Calculated properties

Within DFT (PBE), ZrSi (Cmmm) (lattice fixed to that of TiSi) is found to have a minimum optical phonon frequency ω_min at the Γ point (imaginary modes negative) of 181.3 cm⁻¹. Within DFT (PBEsol), TiS (P-6m2) (+2% uniaxial strain along [0001], other dimensions held) is found to have a minimum optical phonon frequency ω_min at the Γ point (imaginary modes negative) of 320.3 cm⁻¹. Within DFT (PBE), Mo3B (Cmcm) is found to have a minimum optical phonon frequency ω_min at the Γ point (imaginary modes negative) of 141.1 cm⁻¹. AgCuAl2 (Imm2) was studied in PET-OMat-S (machine-learned potential), where its minimum optical phonon frequency ω_min at the Γ point (imaginary modes negative) equals 89.92 cm⁻¹. Within PET-OMAD-S (machine-learned potential), In4AsSb3 (P-4m2) (at 2 GPa) is found to have a minimum optical phonon frequency ω_min at the Γ point (imaginary modes negative) of 35.01 cm⁻¹. VMnC (I-4m2) was studied in PET-OMat-S (machine-learned potential), where its minimum optical phonon frequency ω_min at the Γ point (imaginary modes negative) equals 126.4 cm⁻¹. Within DFT (PBEsol), Mg3CdO4 (Pm-3m) (+1% biaxial strain in the (001) plane) is found to have a minimum optical phonon frequency ω_min at the Γ point (imaginary modes negative) of 135.2 cm⁻¹, an orientationally averaged electronic relative permittivity ε_r,∞ of 3.981, a directionally averaged long-wavelength refractive index of 1.995 and an extraordinary minus ordinary refractive index of -0.007. LiMgGa2Ge2 (P3m1) was studied in MACE-MPA-0 (machine-learned potential), where its minimum optical phonon frequency ω_min at the Γ point (imaginary modes negative) equals 74.44 cm⁻¹. HgZnSTe (R3m) (P = 2 GPa) was studied in DFT (LDA), where its minimum optical phonon frequency ω_min at the Γ point (imaginary modes negative) equals 23.47 cm⁻¹. Fe3IrPtNi (P4mm) was studied in SevenNet-l3i5 (machine-learned potential) (remark: not the ground state), where its minimum optical phonon frequency ω_min at the Γ point (imaginary modes negative) equals 89.79 cm⁻¹. SnPtS4 (P3m1) (-0.8% isotropic strain within the (0001) plane) was studied in PBE+D3(BJ), where its minimum optical phonon frequency ω_min at the Γ point (imaginary modes negative) equals 28.69 cm⁻¹, its orientationally averaged electronic relative permittivity ε_r,∞ equals 10.66 and its directionally averaged long-wavelength refractive index equals 3.265. KCuH3 (I4/mcm) (-2.4% uniaxial strain along [110]) was studied in DFT (PBEsol) (remark: doubtful: the cells may differ in a second way, such as a distortion that only some of them made, so their differences needn't come from the stated change), where its minimum optical phonon frequency ω_min at the Γ point (imaginary modes negative) equals 75.47 cm⁻¹.